Computed values

orthorhombic hafnium tungsten oxide HfWO5 in Pmc2_1, orthorhombic, at the lattice parameters of TiWO5
functional: PBE
mean distance to the nearest neighbour: 1.870 Å
mean distance from the Hf site to its 5 nearest neighbours: 2.024 Å

Sn2SeTe3, sheet
functional: PBEsol
mean distance to the nearest neighbour: 2.762 Å
height between the outermost atoms: 4.894 Å
lattice constant a: 4.093 Å
lattice constant b: 6.827 Å
mean distance from the Sn site to its 6 nearest neighbours: 3.150 Å

monoclinic zinc indium aluminum oxide Zn2InAl3O8 in Cm, monoclinic, -4.5% biaxial strain in (010), no Poisson relaxation
functional: PBE
mean distance to the nearest neighbour: 1.863 Å
shortest distance from Al to its first shell of neighbours: 1.784 Å
longest distance from Al to its first shell of neighbours: 2.002 Å

WHf3O8 in C2/m, on the lattice of WTi3O8
functional: r2SCAN
mean distance to the nearest neighbour: 1.977 Å
mean distance from the Hf site to its 6 nearest neighbours: 2.016 Å